DFT results

Within PBE0-D3(BJ)/SMD//B3LYP-D4, the aqueous cleavage of the Si-Si bond of Si(SiH3)3-SiH3 (a cluster model of silicon) by OH⁻ with N(CH3)4⁺ (3 further explicit waters, etchant at 1 mol/L, its parts already together, associative path) (remark: this method missed its lab check) is found to have a Gibbs free energy of the product complex relative to the separated reactants at 25 °C of -31.2 kJ/mol. H$_2$O$_2$-mediated Sn–O bond scission in the SnO$_2$ model cluster SnF$_3$-OSn(OH)$_3$ in water without cleavage of the etchant's O–O bond (3 additional explicit water molecules, 1 M etchant, pathway in which the metal first binds the incoming group) was studied in ωB97M-V/SMD//B3LYP-D4 (remark: this method missed its lab check; includes the metal's uptake of water; the metal may hold too few waters; forms with a further bridge, which can be much lower, were left out), where its Gibbs free energy of the product complex relative to the separated reactants at 25 °C equals -120.4 kJ/mol. Within PBE0-D3(BJ)/SMD//B3LYP-D4, the aqueous cleavage of the Si-Ge bond of Si(OH)3-Ge(GeH3)3 (a cluster model of SiGe) by HF (3 further explicit waters, etchant at 1 mol/L, associative path) (remark: this method missed its lab check) is found to have a Gibbs free energy of the product complex relative to the separated reactants at 25 °C of -76.7 kJ/mol. the aqueous cleavage of the Si-N bond of the silicon oxynitride cluster model Si(OSiH$_3$)$_3$-NHSiH$_3$ by F⁻ with NH$_4$⁺ (extra explicit H2O: 3, etchant: 1 mol/L, preassociated, mechanism: associative) was studied in ωB97M-V/C-PCM//B3LYP-D4 (remark: this method missed its lab check), where its Gibbs free energy of the product complex relative to the separated reactants at 25 °C equals 1.1 kJ/mol. Hf-O bond cleavage in the Hf(OH)$_3$-OTi(OH)$_3$ cluster model of doped or mixed HfO$_2$ by H$_3$PO$_4$ in aqueous solution (3 additional explicit water molecules, 1 M etchant, pathway in which the metal first binds the incoming group) was studied in PBE0-D3(BJ)/SMD//B3LYP-D4 (remark: this method missed its lab check; includes the metal's uptake of water; the metal may hold too few waters; forms with a further bridge, which can be much lower, were left out), where its Gibbs free energy of the product complex relative to the separated reactants at 25 °C equals -73.9 kJ/mol. Within r2SCAN-D4/SMD//B3LYP-D4, hydrolytic cleavage of the tungsten–oxygen bond of the WO$_3$ model compound WO$_2$(OH)-OWO$_2$OH facilitated by aqueous NH$_3$ (3 additional explicit water molecules, 1 M etchant, hydrolysis) (remark: this method missed its lab check; includes the metal's uptake of water; the metal may hold too few waters; forms with a further bridge, which can be much lower, were left out) is found to have a Gibbs free energy of the product complex relative to the separated reactants at 25 °C of -66.5 kJ/mol. Within r2SCAN-D4/SMD//B3LYP-D4, the cleavage of the Si–N bond of the silicon nitride cluster model SiF$_3$-N(SiH$_3$)$_2$ by H$_3$PO$_4$ in aqueous solution (A-type (associative) path, +1 explicit H2O, 1 M etchant) (remark: this method missed its lab check) is found to have a Gibbs free energy of the product complex relative to the separated reactants at 25 °C of -22.0 kJ/mol. Within LC-ωPBE-D3(BJ)/SMD//B3LYP-D4, the wet-etch step in which H$_3$PO$_4$ in water breaks the Ta-O bond of the Ta$_2$O$_5$ cluster model TaO(OH)$_2$-OTaO(OH)$_2$ (6 additional explicit water molecules, 1 M etchant, pathway in which the metal first binds the incoming group) (remark: this method missed its lab check; includes the metal's uptake of water; the metal may hold too few waters; forms with a further bridge, which can be much lower, were left out) is found to have a Gibbs free energy of the product complex relative to the separated reactants at 25 °C of -108.0 kJ/mol. B–O bond scission by H$_3$PO$_4$(aq) in the B(OH)$_2$-OSi(OH)$_3$ cluster model of borosilicate glass (1 M etchant, 4 more waters treated explicitly, associative channel) was studied in ωB97M-V/SMD//B3LYP-D4 (remark: this method missed its lab check), where its Gibbs free energy of the product complex relative to the separated reactants at 25 °C equals 30.8 kJ/mol. Within PBE0-D3(BJ)/SMD//B3LYP-D4, the aqueous cleavage of the In-N bond of InCl2(H2O)-NH2 (a cluster model of InN) by HF (3 further explicit waters, etchant at 1 mol/L, a path on which the metal first binds the new group) (remark: this method missed its lab check; includes the metal's uptake of water; the metal may hold too few waters) is found to have a Gibbs free energy of the product complex relative to the separated reactants at 25 °C of -3.2 kJ/mol. the aqueous-phase HF attack that cleaves the Zr–O bond of the Zr-silicate model cluster Zr(OSiH$_3$)$_2$(OH)-OSiH$_3$ (3 additional explicit water molecules, 1 M etchant, pathway in which the metal first binds the incoming group) was studied in ωB97M-V/SMD//B3LYP-D4 (remark: this method missed its lab check; includes the metal's uptake of water; the metal may hold too few waters; forms with a further bridge, which can be much lower, were left out), where its Gibbs free energy of the product complex relative to the separated reactants at 25 °C equals -42.8 kJ/mol. Within ωB97M-V/SMD//B3LYP-D4, the aqueous reaction Si(OH)$_3$-NHSi(NH$_2$)$_3$ + HF + H$_3$O⁺ (Si–N cleavage, silicon nitride cluster model) (extra explicit H2O: 3, etchant: 1 mol/L, preassociated, mechanism: associative) (remark: this method missed its lab check) is found to have a Gibbs free energy of the product complex relative to the separated reactants at 25 °C of -88.6 kJ/mol.